With r2SCAN+rVV10, we obtain for Sr2Ru3O10 (10-1) (C2/m) on top of Pd (100) (Fm-3m) a work of separation of 2.06 J/m2, a smallest cross-interface atomic separation of 1.95 Å and a contact potential difference Φ(Sr2Ru3O10) − Φ(Pd) of 0.800 eV.
Calculations on a SbI3/BiOBr van der Waals heterostructure with HSE06 with r2SCAN's spin-orbit shift yield a computed Eg(BiOBr) of 3.08 eV and a computed Eg(SbI3) of 2.42 eV.
With r2SCAN+rVV10, we obtain for Fm-3m Ag(100) on P-3m1 Mg3Sb2(10-11) (remark: this method failed a lab check: work of separation) a work of separation of 1.03 J/m2.
With HSE06 with spin–orbit coupling, we obtain for the Ge0.875Si0.125/Ge interface, coherently strained to (001)-oriented Si a conduction band discontinuity ΔEc (positive if higher in Ge) of 0.0638 eV, a valence band discontinuity ΔEv (positive if higher in Ge0.875Si0.125) of -0.143 eV, a computed Eg(Si0.125Ge0.875) of 0.534 eV and a computed Eg(Ge) of 0.455 eV.
With r2SCAN+rVV10 with HSE06 band edges, we obtain for Bi2O2Se (112) (I4/mmm) on LiF (100) (Fm-3m) a valence band discontinuity ΔEv (positive if higher in Bi2O2Se) of 4.39 eV and a conduction band discontinuity ΔEc (positive if higher in Bi2O2Se) of -6.51 eV.
Calculations on Al3Sc (111)/Al2O3 (11−20) (corundum structure) with r2SCAN+rVV10 (remark: this method failed a lab check: a work of adhesion's change between two substrates) yield a work of separation of 1.25 J/m2, a work of adhesion (capped at twice the metal surface energy) of 1.25 J/m2 and an equilibrium wetting angle θeq of 99.7 deg.
With r2SCAN+rVV10, we obtain for Nb3Si2 (110) (P4/mbm) on top of Zn2SnO4 (010) (Imma) [spinel (110)] a smallest cross-interface atomic separation of 1.67 Å and an interface dipole (ID) of 0.693 eV.
Calculations on SeO2 (100) (P42/mbc) on top of ZrSiO4 (110) (I41/amd) with r2SCAN+rVV10 yield a work of separation of 0.480 J/m2, a smallest cross-interface atomic separation of 2.30 Å and an interface dipole (ID) of -0.289 eV.